First-principles data

AlB2-type TaB2 in P6/mmm was studied in HSE06 hybrid DFT (remark: not checked against measurements), where its S_F, summed over both spins equals 53.1 Å⁻², its average Fermi velocity equals 11.3 ×10⁵ m/s and its electronic density of states at the Fermi energy, N(E_F) equals 0.280 states/(eV atom).
Within rev-vdW-DF2, a layer of ethylbenzene adsorbed on the Mo(111) surface (1.2 nm² cell, PhEt: ethylbenzene) is found to have a Φ(θ = 3.3 nm⁻²) of 2.96 eV and an average QTAIM (Bader) charge per adsorbate at 3.3 nm⁻² of -0.76 e.
Within PBEsol ΔSCF on r2SCAN+rVV10 geometries, a C atom (bonded to 3 F and C; one of 2 alike) of intact adsorbed hexafluoroacetylacetone (enol) on bare RuAl(110) (coverage 1.00 per nm²) (remark: not checked against measurements) is found to have a core-level C 1s binding-energy shift (relative to C bonded to 3 F and C in gaseous Hhfac, 1.32, 1.34, 1.35 and 1.54 Å from its heavy neighbours, after adding the adsorbate-free surface's work function) of -2.41 eV.
the Al(CH3)2 + TaBr5 → Al(CH3)2Br + TaBr4 reaction with all species adsorbed on Al-terminated Al3Ta(110) was studied in harmonic transition-state theory on r2SCAN+rVV10//rev-vdW-DF2 (remark: the same calculation in rev-vdW-DF2 missed its lab check on barriers), where its log10 of the reverse rate constant in s⁻¹ at 300 °C, per site at unit coverages equals -0.6.
The adsorbed product of the step WCl5 → WCl4* + Cl* on bare Ru(0001) (coverage 0.99 per nm²) was studied in r2SCAN on r2SCAN+rVV10 geometries (remark: the product may have lower forms), where its Φ (with adsorbate) equals 5.09 eV.
an Hf atom inserted into amorphous TaN (inserted into the largest voids, then relaxed, average over sites) was studied in r2SCAN meta-GGA (remark: not checked against measurements; a learned potential made the glass), where its E_sol (ref. bulk Hf) equals -0.84 eV.
the splitting of surface-bound NO into adsorbed nitrogen and oxygen atoms on Si-terminated NiSi2(111) was studied in rev-vdW-DF2 (remark: not checked against measurements; the surface itself rearranges), where its ΔE_rxn (species adsorbed separately) equals -1.26 eV.
amorphous WN with one W atom replaced by Hf (averaged over sites) was studied in RPBE on r2SCAN geometries (remark: not checked against measurements; a learned potential made the glass), where its E_sub with μ_Hf and μ_W set to the bulk elements equals -2.34 eV.
Within r2SCAN meta-GGA, a Co substitutional (Co_Si) in diamond cubic silicon in #227 (total magnetization (μB): 1 for q = 0, 2 for q = -1) (remark: may be a broken-symmetry spin state) is found to have a generalized coordinate change ΔQ, charge states 0/-1 of 1.48 amu^½ Å and a maximum atomic displacement between charge states 0 and -1 of 0.09 Å.
Within B3LYP-D4/C-PCM, the first intermediate in the aqueous cleavage of the Si-Ge bond of Si(GeH3)(OH)2-GeH3 (a cluster model of SiGe) by water (helped by ethylenediamine) (3 further explicit waters, etchant at 1 mol/L, associative path; at this point: adduct) is found to have a Si(central)–Ge(leaving) bond length of 2.577 Å.
Within r2SCAN-D4//ωB97X-D3(BJ), the gas-phase dissociative ionization e⁻ + SiH3(dmp) → SiH3 + dmp⁺ (rearranged) + 2 e⁻ (dmp: 3-dimethylaminopropyl) (remark: not checked against measurements) is found to have a thermodynamic threshold energy at 0 K of 8.44 eV.
Within RPBE//rev-vdW-DF2, NH2/γ-TiAl(110) (Al-terminated) (slab cell with a surface area of 1.37 nm²) (remark: not checked against measurements; the surface itself rearranges; at best metastable in rev-vdW-DF2) is found to have an adsorbate formation energy averaged over the layer, 13.1 nm⁻², with chemical potentials set by NH3(g) and H2(g) of -0.02 eV and an adsorbate formation energy averaged over the layer, 16.1 nm⁻², with chemical potentials set by NH3(g) and H2(g) of 0.25 eV.
Within HSE06 on r2SCAN geometries, a Ga atom (with a share of the trapped electrons; neighbours O at 1.88, 1.94 and 1.95 Å; nearest metal Ga at 2.41 Å; 3.75 Å from the defect) at interstitial H (charge -1; as a hydroxyl; nearest metals Ga at 2.2 Å, Ga at 2.7 Å, Ga at 3.0 Å, Ga at 3.2 Å and Ga at 3.3 Å) in amorphous-phase Ga2O3 (remark: such values missed their lab check; a learned potential made the glass; metals trap two of the electrons, and in HSE06 such forms are almost never as stable as charge +1; includes a lasting rearrangement of the glass) is found to have a NQCC C_Q for Ga-71 of 27.7 MHz and an EFG tensor asymmetry of 0.79.
the reaction SiH2Cl2* → SiHCl2* + H* on Ni-terminated δ-Ni2Si(100) (axes b < a < c) was studied in r2SCAN+rVV10//rev-vdW-DF2 (remark: not checked against measurements), where its ΔE_rxn (species adsorbed separately) equals -0.29 eV.
Pca2₁ ZrO2 with 6.25% Gd on cation sites, compensated by vacancies on 1.56% of O sites ((001) film, -2% epitaxial strain, one Zr30Gd2O63 SQS supercell) was studied in DFT-LDA (remark: not checked against measurements; 4f levels left out), where its calculated band gap (counting any defect levels) equals 3.73 eV.
Within rev-vdW-DF2//r2SCAN+rVV10, the reaction O-H* + HfCl4 → O-HfCl3* + HCl at a full inhibitor layer of butanoic acid (bound by nPrCOOH + OH* → C4H7O2* + H2O; 3.4 per nm²), less one molecule per cell, on amorphous SiO2 with 4.1 OH/nm² (in-plane cell area 1.45 nm²) (remark: not checked against measurements; one patch of a glass that a learned potential made; the slab has a lower form) is found to have a reaction energy from the separated reactants to the adsorbed products of -0.98 eV.
Within HSE06 (partly with r2SCAN force constants) + T-matrix and Boltzmann transport, an interstitial N atom (N_i) in ZB gallium arsenide ([defect] = 1×10²⁰ cm⁻³, q = -1, ignoring scattering from mobile carriers) (remark: the same calculation in r2SCAN missed its lab check on dopants that give free carriers; the defect's scattering is probably a little low; from a small supercell, whose images affect the defect strongly; rough, as an atom is too loosely held to be harmonic) is found to have a decrease in the lattice contribution to the thermal conductivity at 300 K of 56 % and an increase in thermal resistivity at 300 K of 28 m K/kW.
Within HSE06 hybrid DFT, interstitial N in monoclinic HfO2 in P21/c (charge 0, spin 1/2, about C1 symmetry, nucleus: O with 3 Hf at 2.04 to 2.16 Å, 2.5 Å from the atom with the most spin) is found to have a ¹⁷O principal hyperfine coupling constant (smallest in magnitude) of -5.90 MHz, a ¹⁷O A-tensor eigenvalue of intermediate magnitude of -6.15 MHz, a largest-magnitude principal value of the ¹⁷O hyperfine tensor of -33.1 MHz and a core correction A_1c to the ¹⁷O Fermi-contact hyperfine coupling of 7.34 MHz.
the Σ19 (331)[1-10] symmetric tilt grain boundary in fcc Cu was studied in r2SCAN + Landauer transport (remark: this method missed its lab check), where its specific resistance equals 0.256 fΩ m², its electron reflection coefficient R (mean) equals 22.8 % and its Landauer conductance per unit cross-sectional area equals 0.8921 ×10¹⁵ S/m².
Within rev-vdW-DF2, the sublimation Cu2(C7H12N3)2(s) → Cu2(C7H12N3)2(g) (C7H12N3 has SMILES C1CN=C2[N-]CCCN2C1) (molecular crystal, space group P21/c, 2 formula units per primitive cell) (remark: this method missed its lab check on differences between like compounds) is found to have a ΔZPVE (solid → vapor) of -1.2 kJ mol⁻¹.
Ce-doped polar orthorhombic Hf0.5Zr0.5O2 (Pca2₁) with Ce on 9.38% of cation sites (unstressed, a single quasi-random Zr15Hf14Ce3O64 supercell, uniform P reversal in which polar and spacer layers trade places) was studied in r2SCAN+rVV10 (remark: this method missed its lab check; another path to the same state is lower; real films switch at far lower fields), where its intrinsic coercive field from the maximum slope of the switching path, forward equals 14.3 MV/cm and its intrinsic coercive field from the maximum slope of the switching path, backward equals 14.3 MV/cm.
gaseous BMe(NMe3) (name: methyl(trimethylamine)boron) was studied in binary-encounter-Bethe (BEB) theory on Hartree-Fock orbitals with an ωB97M-V threshold (remark: not checked against measurements), where its k_ion (Maxwellian electrons, k_BT = 2 eV) equals 2.6e-15 m³/s, its k_ion (Maxwellian electrons, k_BT = 3 eV) equals 9.9e-15 m³/s, its k_ion (Maxwellian electrons, k_BT = 5 eV) equals 3.6e-14 m³/s and its k_ion (Maxwellian electrons, k_BT = 10 eV) equals 1.4e-13 m³/s.
Within ωB97X-D3(BJ), the gas-phase ligand exchange Ru(MeCp)2 + AlH3 → RuH(MeCp) + AlH2(MeCp) is found to have an entropy change at 298 K and 1 bar from the separated reactants to the singlet activated complex of step 1 of 2 of -147.4 J/(mol K) and a ΔE_ZPE (separated reactants → transition state of singlet step 1 of 2) of 5.2 kJ mol⁻¹.
Within HSE06 hybrid DFT, Cu on the Zn site (Cu_Zn) in wurtzite zinc oxide in #186 is found to have a nearest-neighbor Cu-O distance (charge state +1) of 1.88 Å, a Cu dopant offset from the lattice site at q = +1 of 0.07 Å, a nearest-neighbor Cu-O distance (charge state 0) of 1.90 Å and a Cu dopant offset from the lattice site at q = 0 of 0.04 Å.